According to HSE06 hybrid DFT, a N atom occupying an O lattice site neighboring an Al vacancy defect in θ-Al2O3 (charge +1, spin 1/2, on the Al site with 4 O at a mean 1.77 Å and the O site with 3 Al at a mean 1.83 Å, about C1 symmetry, nucleus: Al with 6 O at 1.83 to 2.07 Å, 3.12 Å from the atom with the most spin) has a ²⁷Al C_Q of 7.91 MHz, a quadrupole asymmetry parameter of 0.46, a net spin within the atom's Voronoi cell of 0.010 electrons, a s-orbital spin population in the atom's PAW sphere of 0.002 electrons, a N_p↑ − N_p↓ in the atom's PAW sphere of 0.004 electrons and an integrated d spin density inside the atomic PAW sphere of 0.002 electrons. At the PBEsol on HSE06 geometries level, a C atom occupying a N lattice site neighboring a Ge atom occupying an Al lattice site in w-AlN (charge -1, spin 1/2, about Cs symmetry, nucleus: Al with 4 N at 1.86 to 1.92 Å, 3.15 Å from the atom with the most spin) (remark: this charge is never the stable one) shows a ²⁷Al C_Q of 4.42 MHz and a net spin within the atom's Voronoi cell of 0.013 electrons.